First-principles data

According to derived from the study of a defect (r²SCAN, against HSE06's band edges), and from the study of self-trapping (r²SCAN, with the carrier's self-interaction removed), InGa3O6 in Cm has a cost of replacing a hole by a proton of -1.69 eV.

At the derived from the study of a defect (r²SCAN, against HSE06's band edges), and from the study of self-trapping (r²SCAN, with the carrier's self-interaction removed) level, RbGa3O5 in Pna21 shows a cost of replacing a hole by a proton of -1.63 eV.

At the derived from the study of a defect (r²SCAN, against HSE06's band edges), and from the study of self-trapping (r²SCAN, with the carrier's self-interaction removed) level, La3ScO6 in R-3 shows a cost of replacing a hole by a proton of -1.42 eV.

At the derived from the study of a defect (r²SCAN, against HSE06's band edges), and from the study of self-trapping (r²SCAN, with the carrier's self-interaction removed) level, an interstitial hydrogen atom (H_i) in Sc3O4F in C2/m shows a cost of replacing a hole by a proton of -1.78 eV.

According to derived from the study of a defect (r²SCAN, against HSE06's band edges), and from the study of self-trapping (r²SCAN, with the carrier's self-interaction removed), BaHfGe3O9 in P-6c2 has a cost of replacing a hole by a proton of -1.52 eV.

At the derived from the study of a defect (r²SCAN, against HSE06's band edges), and from the study of self-trapping (r²SCAN, with the carrier's self-interaction removed) level, Tm2BeO4 in Pnma shows a cost of replacing a hole by a proton of -1.43 eV.

According to derived from the study of a defect (r²SCAN, against HSE06's band edges), and from the study of self-trapping (r²SCAN, with the carrier's self-interaction removed), Li2MoO4 (lithium molybdate) in R-3 has a cost of replacing a hole by a proton of -1.61 eV.

According to derived from the study of a defect (r²SCAN, against HSE06's band edges), and from the study of self-trapping (r²SCAN, with the carrier's self-interaction removed), TiSi5O12 in C2 has a cost of replacing a hole by a proton of -1.49 eV.

According to derived from the study of a defect (r²SCAN, against HSE06's band edges), and from the study of self-trapping (r²SCAN, with the carrier's self-interaction removed), fersmite (calcium metaniobate) has a cost of replacing a hole by a proton of -1.90 eV.

According to derived from the study of a defect (r²SCAN, against HSE06's band edges), and from the study of self-trapping (r²SCAN, with the carrier's self-interaction removed), monoclinic GaAlO3 in C2/m has a cost of replacing a hole by a proton of -1.30 eV.